Computed values

When Ba2InSmTe5 (Cmc21) is calculated with r²SCAN+rVV10, the density is 5.91 g/cm³ and the energy above competing phases is -14 meV/atom. When Ba2Rh9Sc3 (P4/mmm) is calculated with r2SCAN, the density is 7.97 g/cm³, the energy above competing phases is 292 meV/atom, the cohesive energy is 4.95 eV/atom and the states at Fermi level is 0.83 per eV per atom. When CoNi2V (I4/mmm) is calculated with r2SCAN, the density is 8.59 g/cm³, the energy above competing phases is 32 meV/atom and the cohesive energy is 4.82 eV/atom. We ran vdW-DF3-opt2 on PtP2S6 (C2) and found that its density is 4.05 g/cm³ and its energy above competing phases is 11 meV/atom. We ran r2SCAN on AlBe2CN (P63/mmc) and found that its density is 2.91 g/cm³, its energy above competing phases is 113 meV/atom and its cohesive energy is 5.43 eV/atom. When OsPtSi (Pnma) is calculated with r2SCAN, the density is 15.16 g/cm³, the energy above competing phases is 184 meV/atom, the cohesive energy is 6.48 eV/atom and the states at Fermi level is 0.59 per eV per atom. We ran r2SCAN on BiF7Zr (P21) and found that its density is 4.86 g/cm³, its energy above competing phases is 26 meV/atom and its cohesive energy is 4.95 eV/atom. We ran r2SCAN on zinc silicon arsenide (ZnSiAs2) (R3m) and found that its density is 4.64 g/cm³, its cohesive energy is 3.14 eV/atom and its states at Fermi level is 0.094 per eV per atom. Experiment gives ZnSiAs2 (chalcopyrite, I-42d) a density of 4.69 g/cm³ (pycnometric).